interstitial Mo in amorphous TiSi2O6, q = +1, midgap Fermi level, mean over the most stable site in each supercell
functional: HSE06 on r2SCAN geometries
remark: not checked against measurements; a learned potential made the glass
solution energy relative to a free Mo atom: -3.84 eV

bare hexagonal La2O3(0001), Si atom (bonded to N and 3 C; one of 2 alike) of intact adsorbed SiMe3(NHSiMe3), coverage 0.83 per nm²
functional: r2SCAN ΔSCF on r2SCAN+rVV10 geometries
remark: its lab check passed, but had no case like this; a little less sure, as it converged slowly
Si 2p3/2 binding energy (referenced to the vacuum level of the adsorbate-free surface, calibrated to one measured line): 105.46 eV

hydroxylated α-Al2O3(0001), with 15.3 bridging OH per nm², I atom (bonded to Al; accepting 2 H bonds from O; one of 3 alike) of intact adsorbed AlI3, coverage 0.73 per nm²
functional: r2SCAN ΔSCF on r2SCAN+rVV10 geometries
remark: not checked against measurements
I 3d5/2 core-electron binding energy shift (ΔCEBE) relative to I bound to Al in an isolated AlI3 molecule: -3.82 eV
initial-state contribution to the I 3d5/2 core-level shift relative to I bonded to Al in gas-phase AlI3: -2.84 eV
electronic relaxation part of the iodine 3d5/2 XPS shift, referenced to I attached to Al in AlI3 vapour: -0.98 eV

In diffusion along the [1-100] symmetric tilt boundary with a (11-21) boundary plane in hcp Ru
functional: RPBE
remark: the same calculation in r2SCAN missed its lab check
E_seg relative to the most stable bulk Ru site (negative = bound): -0.51 eV